DFT results

HSE06 predicts that TaV5 (P-3m1) has a mean density of states in a window of roughly ±0.2 eV centred on EF of 1.095 states/eV per atom.

PBEsol gives Fe3Ni5 (R-3m) (5 GPa) a volume of 10 A^3/atom.